Simulation summary

Nb1 O56 Ti8 V15 [R3] | DFT (r2SCAN) | net spin moment: 0.0 μ_B/atom
Zn32Ta15SbO72 [P3] | DFT (r2SCAN) | net spin moment: 0.0 μ_B/atom
MgHf3N [Pm-3m] | r²SCANh | net spin moment: 0.0 μ_B/atom
ScAlN2 [P63mc] | r²SCAN+rVV10 | net spin moment: 0.0 μ_B/atom
Pd1 S6 Ta2 [C2/m] | optB86b-vdW | net spin moment: 0.0 μ_B/atom
As2 Ca1 Cu1 Y1 [P6_3mc] | DFT (r2SCAN) | net spin moment: 0.0 μ_B/atom
Cu(NH3)2(C2N3)2 [P2_1/c] | r²SCAN+rVV10 (remark: the magnetic order is undecided) | net spin moment: 0.1 μ_B/atom
La3 Ni3 Sn1 [Cmcm] | DFT (r2SCAN) | net spin moment: 0.0 μ_B/atom
Pt7Sb3 [I4/mmm] | DFT (r2SCAN) | net spin moment: 0.0 μ_B/atom
Fe2 Pd5 [I4/mmm] | DFT (r2SCAN) (remark: the magnetic order is undecided) | net spin moment: 1.1 μ_B/atom
O1 Sb31 Si16 Zn16 [C2] | HSEsol | net spin moment: 0.0 μ_B/atom
Nd4ZrN5 [I4] | DFT (r2SCAN) (remark: 4f moments left out) | net spin moment: 0.0 μ_B/atom